DFT results

Q: What does DFT-PBEsol give for substitutional Ag on the In site in zinc-blende indium monophosphide (F-43m, cubic) (charge -2)?
A: The onsite force constant Φ_ii of the silver atom along any direction is 5.1 eV/Å².

Q: What does HSE06-D3(BJ)//r2SCAN+rVV10 give for the reaction CH3O3S* + H2 → MeSO3H + H* at a full inhibitor layer of methanesulfonic acid (bound by MeSO3H + OH* → CH3SO3* + H2O; 3.4 per nm²) on amorphous SiO2 with 4.1 OH/nm² (1.45 nm² cell) (remark: r2SCAN+rVV10 missed its lab check on layers' densities and losses; one patch of a glass that a learned potential made; the slab has a lower form)?
A: The transition-state energy relative to the adsorbed state is 1.77 eV, the apparent activation energy relative to the separated reactants is 1.65 eV, the reaction energy before product desorption, relative to the separated reactants is 0.40 eV, the reaction energy between isolated reactants and isolated products is 1.23 eV and the by-product desorption energy is 0.82 eV.

Q: What does rev-vdW-DF2 on r2SCAN+rVV10 geometries give for one He atom in amorphous hydrogenated silicon carbonitride (a-SiCN:H) containing 39 at.% hydrogen (Si36N22C28H54 model) (at one cell's lowest site, centred 2.29 Å from the nearest atom of the undisturbed glass, closest contact He to H 2.30 Å) (remark: not checked against measurements; the glass is a bond-switching model)?
A: The incorporation energy E_inc (free-gas reference, negative means bound) is -0.04 eV.

Q: What does DFT-r2SCAN give for substitutional N on the O site in hafnium(IV) oxide (HfO2) (Pca2_1, orthorhombic) (in its lowest form at each charge) (remark: its two charges lie on unlike sites or axes; not checked against measurements)?
A: The (-1/0) CTL above the VBM is 1.22 eV, the rate of change with pressure of E_T − E_V for the (0/-1) level is 6 meV/GPa and the pressure coefficient of the (0/-1) transition level relative to the conduction band, as depth below the CBM is 5 meV/GPa.

Task: estimate the DFT-PBEsol result for one Al atom replacing Hf in the W(001)/o-Hf0.5Zr0.5O2/W(001) structure (3.1 Å from the electrode's outer plane at interface 1, in the orthorhombic Hf0.5Zr0.5O2, at a site bonded to 6 O, 7.5×10¹³ per cm²) (remark: one site in one model).
Answer: Bader charge transfer from defect to electrode, in electrons gained by the electrode -0.34 and atoms-in-molecules (AIM) net charge on the aluminum atom 2.52 e

Q: What does RPBE//rev-vdW-DF2 give for SiHCH2CHCH2* → SiCH2CHCH2* + H* on the Si-terminated CoSi2(111) surface?
A: The E_a from the adsorbed reactant is 0.74 eV.

Task: estimate the ωB97X-D3(BJ) result for an intermediate in the gas-phase ligand-exchange reaction MoO2Br2 + BH3 → MoH(O)2Br + BH2Br (singlet, whose only reacting bonds are the old Mo-Br and the new Mo-H, off the path).
Answer: Mo–Br distance (bond broken in the reaction) 2.42 Å, molybdenum-bromine bond order from Mayer analysis for the bond that the reaction breaks 1.05, B–H distance (bond broken in the reaction) 2.83 Å, boron-hydrogen bond order from Mayer analysis for the bond that the reaction breaks 0.00, d(Mo–H) for the bond formed by the reaction 1.66 Å and Mayer bond index of the Mo-H bond that the reaction creates 0.91

Q: What does r2SCAN+rVV10 give for H2S adsorbed on bare Cu(110) (coverage 0.93 per nm², intact) (remark: this method missed its lab check)?
A: The adsorption energy, defined as E(adsorbate/surface) − E(surface) − E(free adsorbate) is -0.77 eV.

Q: What does ωB97X-D3(BJ) give for gaseous iPrCpH⁺ (doublet, cation of: 1-isopropylcyclopentadiene)?
A: The shortest C–H bond length is 1.092 Å, the largest carbon–hydrogen bond length is 1.106 Å, the shortest carbon–carbon bond length is 1.395 Å and the maximum C-C bond length is 1.555 Å.

Q: What does DFT (LDA) give for perovskite-phase SrTiO3 ((111) film clamped to the lattice of SrVO3, space group P-1, pseudocubic axes a ≤ b ≤ c, single domain at 0 K and fixed strain) (remark: the same calculation in r2SCAN+rVV10 missed its lab check; functionals disagree over twofold along one direction; omits the quantum motion that keeps real SrTiO3 non-polar)?
A: The mean static relative permittivity is 190, the static dielectric constant perpendicular to the film is 224, the static dielectric constant along a is 192, the static dielectric constant along b is 196 and the static dielectric constant along c is 182.

Q: What does rev-vdW-DF2 give for the surface reaction Hf(NH2)I4_ads → Hf(NH)I4_ads + H_ads on HfN(100), Hf/N termination (remark: this method missed its lab check; the program warned about an electronic state)?
A: The E_a from the adsorbed reactant is 1.28 eV.

Q: What does DFT-HSE06 give for substitutional P on the O site in tetragonal barium metatitanate (on the 1b site with 2 Ti neighbours at a mean 2.05 Å) (remark: the perfect host is probably unstable at 0 K; this charge state isn't settled)?
A: The shortest P–O bond length, q = +5 is 1.54 Å, the off-centre displacement of the P atom at charge +5 is 1.53 Å, the shortest P–O bond length, q = +3 is 1.62 Å, the off-centre displacement of the P atom at charge +3 is 1.18 Å, the shortest P–Ti bond length, q = -1 is 2.18 Å and the off-centre displacement of the P atom at charge -1 is 0.11 Å.

Q: What does DFT-HSE06 give for interstitial Cr in InGaZnO4 (P2/m) (with its cations ordered, in the lowest form on its migration path) (remark: depends on the cell's size; a rival form or path lies close; the supercell may bias an open shell's anisotropy; not checked against measurements)?
A: The lowest principal value of the force dipole tensor at defect charge q = +3, Fermi level at the top of the valence band (positive when it dilates the crystal) is 6.0 eV, the intermediate principal double-force moment of the defect (elastic dipole, positive = expansive), charge +3, Fermi level at the top of the valence band is 13.8 eV and the maximum eigenvalue of the elastic dipole tensor P_ij for q = +3 and E_F = E_VBM (positive = expansive) is 54.5 eV.

Task: estimate the ωB97M-V/SMD//B3LYP-D4 result for the Zn-O bond-breaking reaction between HCl and Zn(OH)(H2O)2-OIn(OH)2(H2O) in water (model cluster for oxides of In, Ga, Zn or Sn, including IGZO and ITO) (3 further explicit waters, etchant at 1 mol/L, its parts already together, a path on which the metal first binds the new group) (remark: this method missed its lab check; the metal has fewer neighbors than in many solids, so may react far more easily than its film; the metal may hold too few waters; ωB97M-V's barriers on metals are below measured ones; forms with a further bridge, which can be much lower, were left out).
Answer: gas-phase electronic component of the free-energy barrier at 25 °C 15.0 kJ/mol, solvation contribution to the Gibbs free energy of activation (implicit solvent, 25 °C) 15.0 kJ/mol, ZPE part of the Gibbs barrier (25 °C) -3.1 kJ/mol, thermal enthalpy correction to ΔG‡ (excluding ZPE) at 25 °C -1.2 kJ/mol and entropic barrier −TΔS‡ at 25 °C 2.1 kJ/mol

Q: What does rev-vdW-DF2 give for the dissociation of adsorbed MoO(OH)I2 into adsorbed MoO2I2 and H on Mo(321) (remark: the barrier may be far too high, as the path may not begin at the reactant's lowest pose)?
A: The transition-state O–H bond length for the bond being broken is 1.27 Å, the rigid-slab imaginary frequency at the first-order saddle point, given as a positive number is 1369 cm⁻¹, the Q_ads^TS (Bader, net) is -2.09 e and the change in forward activation energy on including zero-point energy is -0.20 eV.

Q: What does r2SCAN+rVV10 give for Ti dopant on the Hf site at the 180° (100) domain wall in orthorhombic Pca2_1 HfO2 (with the tetragonal pattern kept and the polar layers in register, charge 0, defect at (0, 0, 0) of the non-polar parent's cell, one defect per 51 Å² of wall) (remark: not checked against measurements)?
A: The absolute domain-to-domain energy difference of the defect is 0.001 eV.